Compound & Symmetry & Case & Functional & Remark & Work function Φ [eV] \\
\hline
Au3Ge2 & P-1 & (010) surface, 10.5 Å film & DFT-r2SCAN & - & 4.66 \\
(110) In$_{2}$Ag$_{2}$Au$_{7}$ surface & C2/m, #12 & 6.2 Å slab & HISS & doubtful: the cells may differ in a second way, such as a distortion that only some of them made, so their differences needn't come from the stated change & 4.59 \\
(110) CoMoTiHf surface & F-43m, #216 & 6.6 Å slab & HSEsol & - & 4.48 \\
(010) MoWGe$_{2}$Si$_{2}$ surface & Amm2, #38 & 4.6 Å slab & DFT-PBEsol & - & 4.49 \\